Simulation summary

* monoclinic Tl4Cr2F2I3Cl3 (C2): HSE (remark: doubtful: it includes the strain energy of another functional's geometry) Tl2CrFCl3–Tl2CrFI3 mixing energy (Immm endmembers as reference) -9.740 meV per atom